Simulation summary

## RaIn2O4 in P21/m
r2SCAN results
nearest neighbours (In–O): 2.15 Å
nearest neighbours (Ra–O): 2.78 Å

## Al4Au2Pd3 in C2/m
r2SCAN results
nearest neighbours (Pd–Al): 2.56 Å
nearest neighbours (Au–Al): 2.68 Å

## Pd2GaSb in P21/c
r2SCAN results
nearest neighbours (Pd–Ga): 2.53 Å
nearest neighbours (Pd–Sb): 2.67 Å

## CuRhMg4La2 in Amm2
r2SCAN results
nearest neighbours (La–Rh): 2.64 Å
nearest neighbours (Mg–Cu): 2.77 Å
nearest neighbours (Mg–Rh): 2.77 Å
nearest neighbours (La–Cu): 2.93 Å

## Hg4SrF10 in I4/m
r2SCAN results
nearest neighbours (Hg–F): 2.40 Å
nearest neighbours (Sr–F): 2.47 Å

## Cu3LiS2 in Ibam
r2SCAN results
nearest neighbours (Cu–S): 2.14 Å
nearest neighbours (Li–S): 2.43 Å

## Sc3MnPt4 in P4/mmm
r2SCAN results
nearest neighbours (Mn–Pt): 2.75 Å
nearest neighbours (Sc–Pt): 2.80 Å

## GaCoAsO in P4/nmm
r2SCAN results
nearest neighbours (Ga–O): 2.00 Å
nearest neighbours (Co–As): 2.28 Å

## CoFe in Cmmm
r2SCAN results
nearest neighbours (Co–Co): 2.45 Å
nearest neighbours (Fe–Co): 2.45 Å

## Ga3Zr2Hf4N3 in C2/c
r2SCAN results
nearest neighbours (Hf–N): 2.23 Å
nearest neighbours (Zr–N): 2.29 Å
nearest neighbours (Hf–Ga): 2.86 Å

## Nb3Ba2RbO10 in P4/mmm
r2SCAN results
nearest neighbours (Nb–O): 1.75 Å
nearest neighbours (Ba–O): 2.77 Å
nearest neighbours (Rb–O): 3.16 Å

## Rh2Ca3Ge2 in Pbcm
r2SCAN results
nearest neighbours (Rh–Ge): 2.49 Å
nearest neighbours (Ca–Rh): 2.93 Å
nearest neighbours (Ca–Ge): 2.98 Å

## In2CaGe in P4/mmm
r2SCAN results
nearest neighbours (Ca–Ge): 3.13 Å
nearest neighbours (In–In): 3.13 Å

## Mg6RhPt in I4/mmm
r2SCAN results
nearest neighbours (Mg–Pt): 2.69 Å
nearest neighbours (Mg–Rh): 2.69 Å
nearest neighbours (Mg–Mg): 3.02 Å

## SrAg2InSn in Imm2
r2SCAN results
nearest neighbours (Ag–Sn): 2.71 Å
nearest neighbours (Ag–In): 2.77 Å
nearest neighbours (Sr–Sn): 3.53 Å

## AlPd2Ba in P63/mmc
r2SCAN results
nearest neighbours (Pd–Al): 2.59 Å
nearest neighbours (Ba–Pd): 3.37 Å

## UEuI6 in C2/c
r2SCAN+rVV10 results
nearest neighbours (U–I): 3.03 Å
nearest neighbours (Eu–I): 3.16 Å

## Zn2CuTi in P4/mmm
r2SCAN results
nearest neighbours (Cu–Zn): 2.53 Å
nearest neighbours (Ti–Zn): 2.78 Å

## ThIn2PbBr8 in P2/m
r2SCAN+rVV10 results
nearest neighbours (Th–Br): 2.79 Å
nearest neighbours (Pb–Br): 2.97 Å
nearest neighbours (In–Br): 3.04 Å

## GaIrZr in Pnma
r2SCAN results
nearest neighbours (Ir–Ga): 2.53 Å
nearest neighbours (Zr–Ir): 2.65 Å

## Ni4DyP2 in P42/mnm
r2SCAN results
nearest neighbours (Ni–P): 2.29 Å
nearest neighbours (Dy–P): 2.79 Å

## LiVF3 in R3c
r2SCAN+U results
nearest neighbours (Li–F): 1.90 Å
nearest neighbours (V–F): 2.08 Å

## PuGaRb2Br6 in P21/c
r2SCAN+U results
nearest neighbours (Pu–Br): 2.87 Å
nearest neighbours (Ga–Br): 3.06 Å
nearest neighbours (Rb–Br): 3.46 Å

## Zn2RuSc3 in Cmmm
r2SCAN results
nearest neighbours (Sc–Ru): 2.73 Å
nearest neighbours (Sc–Zn): 2.86 Å